Computed values

| compound | symmetry | case | theory | result |
|---|---|---|---|---|
| tetragonal ordered CdTe0.2S0.8 | #82 | temperature: 600, bands: hse06, doping: 19 | Boltzmann transport at a constant relaxation time (r2SCAN's bands fitted to HSE06's, with spin-orbit coupling) | Seebeck coefficient at 600 K and an electron concentration of 10¹⁹ cm⁻³ in the constant relaxation time approximation -162 μV K⁻¹; transport effective mass at an electron density of 10¹⁹ cm⁻³ and 600 K 0.18 m₀; n-type complexity factor Nv*K* at 600 K and n = 10¹⁹ cm⁻³ 0.8; power factor S²σ at optimal electron doping at 600 K for a relaxation time of 10 fs 4.3 μW/(cm K²); maximum n-type power factor along the best axis at 600 K (τ = 10 fs) 4.3 μW/(cm K²); n-type power factor anisotropy at 600 K (best-axis peak over worst-axis value at the same doping) 1.0 |
| tetragonal Cu2BeSiTe4 | #121 | temperature: 600, bands: hse06, doping: 19 | Boltzmann transport at a constant relaxation time (r2SCAN's bands fitted to HSE06's, with spin-orbit coupling) | Seebeck coefficient at 600 K and an electron concentration of 10¹⁹ cm⁻³ in the constant relaxation time approximation -295 μV K⁻¹; transport effective mass at an electron density of 10¹⁹ cm⁻³ and 600 K 0.33 m₀; n-type complexity factor Nv*K* at 600 K and n = 10¹⁹ cm⁻³ 1.8; power factor S²σ at optimal electron doping at 600 K for a relaxation time of 10 fs 14.1 μW/(cm K²); maximum n-type power factor along the best axis at 600 K (τ = 10 fs) 23.0 μW/(cm K²); n-type power factor anisotropy at 600 K (best-axis peak over worst-axis value at the same doping) 18.2 |
| Al2Te2Se | Cc | temperature: 600, bands: hse06, doping: 19 | Boltzmann transport at a constant relaxation time (r2SCAN's bands fitted to HSE06's, with spin-orbit coupling) | Seebeck coefficient at 600 K and an electron concentration of 10¹⁹ cm⁻³ in the constant relaxation time approximation -505 μV K⁻¹; transport effective mass at an electron density of 10¹⁹ cm⁻³ and 600 K 0.59 m₀; n-type complexity factor Nv*K* at 600 K and n = 10¹⁹ cm⁻³ 8.8; power factor S²σ at optimal electron doping at 600 K for a relaxation time of 10 fs 70.1 μW/(cm K²); maximum n-type power factor along the best axis at 600 K (τ = 10 fs) 99.1 μW/(cm K²); n-type power factor anisotropy at 600 K (best-axis peak over worst-axis value at the same doping) 3.4 |
| SbSiTe3 | R-3 | temperature: 600, bands: hse06, doping: 19 | Boltzmann transport at a constant relaxation time (r2SCAN's bands fitted to HSE06's, with spin-orbit coupling) | Seebeck coefficient at 600 K and an electron concentration of 10¹⁹ cm⁻³ in the constant relaxation time approximation -222 μV K⁻¹; transport effective mass at an electron density of 10¹⁹ cm⁻³ and 600 K 0.22 m₀; n-type complexity factor Nv*K* at 600 K and n = 10¹⁹ cm⁻³ 1.4; power factor S²σ at optimal electron doping at 600 K for a relaxation time of 10 fs 29.2 μW/(cm K²); maximum n-type power factor along the best axis at 600 K (τ = 10 fs) 34.4 μW/(cm K²); n-type power factor anisotropy at 600 K (best-axis peak over worst-axis value at the same doping) 1.3 |
| AlS | P63/mmc | temperature: 600, bands: hse06, doping: 19 | Boltzmann transport at a constant relaxation time (r2SCAN's bands fitted to HSE06's, with spin-orbit coupling) | Seebeck coefficient at 600 K and an electron concentration of 10¹⁹ cm⁻³ in the constant relaxation time approximation -418 μV K⁻¹; transport effective mass at an electron density of 10¹⁹ cm⁻³ and 600 K 0.54 m₀; n-type complexity factor Nv*K* at 600 K and n = 10¹⁹ cm⁻³ 3.7; power factor S²σ at optimal electron doping at 600 K for a relaxation time of 10 fs 36.7 μW/(cm K²); maximum n-type power factor along the best axis at 600 K (τ = 10 fs) 41.9 μW/(cm K²); n-type power factor anisotropy at 600 K (best-axis peak over worst-axis value at the same doping) 1.7 |
| monoclinic ordered ZnSnSb1.5P0.5 | #5 | temperature: 600, bands: hse06, doping: 19 | Boltzmann transport at a constant relaxation time (r2SCAN's bands fitted to HSE06's, with spin-orbit coupling) | Seebeck coefficient at 600 K and an electron concentration of 10¹⁹ cm⁻³ in the constant relaxation time approximation -238 μV K⁻¹; transport effective mass at an electron density of 10¹⁹ cm⁻³ and 600 K 0.16 m₀; n-type complexity factor Nv*K* at 600 K and n = 10¹⁹ cm⁻³ 2.6; power factor S²σ at optimal electron doping at 600 K for a relaxation time of 10 fs 20.3 μW/(cm K²); maximum n-type power factor along the best axis at 600 K (τ = 10 fs) 23.2 μW/(cm K²); n-type power factor anisotropy at 600 K (best-axis peak over worst-axis value at the same doping) 1.5 |
| orthorhombic BiTaO4 | - | temperature: 600, bands: hse06, doping: 19 | Boltzmann transport at a constant relaxation time (r2SCAN's bands fitted to HSE06's, with spin-orbit coupling) | Seebeck coefficient at 600 K and an electron concentration of 10¹⁹ cm⁻³ in the constant relaxation time approximation -482 μV K⁻¹; transport effective mass at an electron density of 10¹⁹ cm⁻³ and 600 K 1.87 m₀; n-type complexity factor Nv*K* at 600 K and n = 10¹⁹ cm⁻³ 1.2; power factor S²σ at optimal electron doping at 600 K for a relaxation time of 10 fs 17.7 μW/(cm K²); maximum n-type power factor along the best axis at 600 K (τ = 10 fs) 26.5 μW/(cm K²); n-type power factor anisotropy at 600 K (best-axis peak over worst-axis value at the same doping) 3.0 |
| K2Pd3Se4 | Fddd | temperature: 600, doping: 19 | a constant relaxation time in r2SCAN with spin-orbit coupling | Seebeck coefficient at 600 K and an electron concentration of 10¹⁹ cm⁻³ in the constant relaxation time approximation -481 μV K⁻¹; p-type Seebeck coefficient S (10¹⁹ cm⁻³, 600 K, CRTA) 512 μV K⁻¹ |
| triclinic ordered GeSe0.875S0.125 | #2 | temperature: 600, bands: hse06, doping: 19 | Boltzmann transport at a constant relaxation time (r2SCAN's bands fitted to HSE06's, with spin-orbit coupling) | Seebeck coefficient at 600 K and an electron concentration of 10¹⁹ cm⁻³ in the constant relaxation time approximation -432 μV K⁻¹; transport effective mass at an electron density of 10¹⁹ cm⁻³ and 600 K 0.35 m₀; n-type complexity factor Nv*K* at 600 K and n = 10¹⁹ cm⁻³ 8.2; power factor S²σ at optimal electron doping at 600 K for a relaxation time of 10 fs 49.9 μW/(cm K²); maximum n-type power factor along the best axis at 600 K (τ = 10 fs) 72.3 μW/(cm K²); n-type power factor anisotropy at 600 K (best-axis peak over worst-axis value at the same doping) 2.3 |
| tetragonal CuAlTe2 | #122 | temperature: 600, bands: hse06, doping: 19 | Boltzmann transport at a constant relaxation time (r2SCAN's bands fitted to HSE06's, with spin-orbit coupling) | Seebeck coefficient at 600 K and an electron concentration of 10¹⁹ cm⁻³ in the constant relaxation time approximation -460 μV K⁻¹; transport effective mass at an electron density of 10¹⁹ cm⁻³ and 600 K 0.47 m₀; n-type complexity factor Nv*K* at 600 K and n = 10¹⁹ cm⁻³ 7.6; power factor S²σ at optimal electron doping at 600 K for a relaxation time of 10 fs 76.3 μW/(cm K²); maximum n-type power factor along the best axis at 600 K (τ = 10 fs) 82.8 μW/(cm K²); n-type power factor anisotropy at 600 K (best-axis peak over worst-axis value at the same doping) 1.3 |
| Al2SnTe | I-42d | temperature: 600, bands: hse06, doping: 19 | Boltzmann transport at a constant relaxation time (r2SCAN's bands fitted to HSE06's, with spin-orbit coupling) | Seebeck coefficient at 600 K and an electron concentration of 10¹⁹ cm⁻³ in the constant relaxation time approximation -420 μV K⁻¹; transport effective mass at an electron density of 10¹⁹ cm⁻³ and 600 K 0.44 m₀; n-type complexity factor Nv*K* at 600 K and n = 10¹⁹ cm⁻³ 5.2; power factor S²σ at optimal electron doping at 600 K for a relaxation time of 10 fs 66.7 μW/(cm K²); maximum n-type power factor along the best axis at 600 K (τ = 10 fs) 74.7 μW/(cm K²); n-type power factor anisotropy at 600 K (best-axis peak over worst-axis value at the same doping) 1.5 |
| orthorhombic Cu3TaTe2Se2 | #35 | temperature: 600, bands: hse06, doping: 19 | Boltzmann transport at a constant relaxation time (r2SCAN's bands fitted to HSE06's, with spin-orbit coupling) | Seebeck coefficient at 600 K and an electron concentration of 10¹⁹ cm⁻³ in the constant relaxation time approximation -497 μV K⁻¹; transport effective mass at an electron density of 10¹⁹ cm⁻³ and 600 K 1.33 m₀; n-type complexity factor Nv*K* at 600 K and n = 10¹⁹ cm⁻³ 2.4; power factor S²σ at optimal electron doping at 600 K for a relaxation time of 10 fs 29.6 μW/(cm K²); maximum n-type power factor along the best axis at 600 K (τ = 10 fs) 30.4 μW/(cm K²); n-type power factor anisotropy at 600 K (best-axis peak over worst-axis value at the same doping) 1.0 |